DFT results

According to PBE+U, the (001) surface of VF2 (P42/mnm) (4.9 Å film) has a largest single-site spin moment (m_max) of 2.669 Bohr magnetons.
At the r²SCAN level, MnO3Zn (R32, No. 155) shows a largest single-site spin moment (m_max) of 2.425 Bohr magnetons.
At the GGA-PBE level, B2O7SrTi2 (R32, No. 155) shows a largest single-site spin moment (m_max) of 1.047 Bohr magnetons.
At the GGA-PBEsol level, a Nb dopant on a Zr site in ferroelectric orthorhombic zirconia (Nb doping level: 25%) (remark: doubtful) shows a largest single-site spin moment (m_max) of 0.623 Bohr magnetons.
According to HSE, an ultrathin sheet of chromium sulfide bromide (Pmmn, No. 59) (2 ML) has a largest single-site spin moment (m_max) of 3.104 Bohr magnetons.
At the r²SCAN level, a (001) slab of vanadium dioxide(R) (4.2 Å thick film) shows a largest single-site spin moment (m_max) of 0.880 Bohr magnetons.
At the GGA-PBEsol level, a (100) slab of HfO4V (P2_1, No. 4) (4.8 Å thick film) shows a largest single-site spin moment (m_max) of 0.612 Bohr magnetons.
According to r²SCAN, an ultrathin sheet of Ni2PS6Sb (P31m, No. 157) (2 ML) has a largest single-site spin moment (m_max) of 0.903 Bohr magnetons.